formula; case; method; remark; most stable charge state over the full E_F range of the a-InGaZn4O7 bandgap [e]
defect complex of an oxygen vacancy and an added chlorine atom near the a-HfO2/a-InGaZn4O7 heterointerface; z = 0.2 Å into amorphous HfO2, with z = 0 at interface 1; r2SCAN; "one site in one model; shallow levels aren't counted"; 1
defect complex of an oxygen vacancy and an added fluorine atom near the a-Al2O3/a-InGaZn4O7 heterointerface; z = 0.1 Å into amorphous Al2O3, with z = 0 at interface 1; r2SCAN; "one site in one model; shallow levels aren't counted"; 1